DFT results

r²SCAN gives interstitial O near the a-Al2O3/a-SiO2 interface (4.7 Å into the amorphous Al2O3 from interface 1, bonded to 2 Al + 1 O at charge +1, bonded to 3 Al at charge -2) (remark: one site in one model; a metastable level in HSE06; the glass itself may hold the carrier; includes a wider rearrangement of the stack; the defect moves or rebonds away from this site; not converged with the cell's size; its depth differs with its charge; the same calculation in HSE06 missed its lab check) a defect level (-1/-2) above E_V of a-Al2O3 of 0.71 eV.